According to r²SCAN, a MnGaSn(001) slab in No. 139 (outermost layer Sn, subsurface Ga) has an E_surf of 0.8 J m-2.
According to r²SCAN, the (100) surface of full-Heusler Ni2HfSn in Fm-3m (ending in half a plane of Ni over HfSn) has an E_surf of 2.1 J m-2.
At the r2SCAN+rVV10 level, an AuP10(011) slab in No. 2 (outermost layer P, subsurface 3 P) shows an E_surf of 0.2 J m-2.
At the r²SCAN level, a Zr2VMo3(0001) slab in No. 166 (outermost layer a half-occupied layer of V, subsurface Zr) shows an E_surf of 2.9 J m-2.
According to r²SCAN, the (110) surface of LaMgB3O7 in Cmme (ending in half a plane of BO over O) has an E_surf of 1.3 J m-2.
According to r2SCAN+U, a Sr2MnTeO6(121) slab in No. 87 (outermost layer a half-occupied layer of Te, subsurface SrO) has an E_surf of 1.1 J m-2.
At the r²SCAN level, a Zr6Rh2N(20-1) slab in No. 12 (outermost layer Zr, subsurface ZrRh) shows an E_surf of 1.8 J m-2.
According to r²SCAN, the (0001) surface of Hf3TiN4 in R-3m (ending in half a plane of Hf over N, Hf and N) has an E_surf of 2.9 J m-2.